First-principles data

orthorhombic AgInSe2 was studied in r2SCAN+rVV10 shifted to the HSE06 gap, where its refractive index along the a axis at 589 nm equals 2.79, its n (E ∥ b, λ = 589 nm) equals 2.84 and its real part of the refractive index for E ∥ c at 589 nm equals 2.83. Experiment gives AgInSe2 (I-42d) a refractive index of 2.8265 (at 1050 nm, in the basal plane) and a refractive index of 2.6274 (at 10000 nm, along c).
Within r2SCAN+U, Cu2Fe3Sb(PO4)6 (P1, triclinic) is found to have an average Cu Bader charge of 1.38 e, an average Fe Bader charge of 2.07 e, an average Sb Bader charge of 3.25 e, an average P Bader charge of 3.90 e and an average O Bader charge of -1.48 e.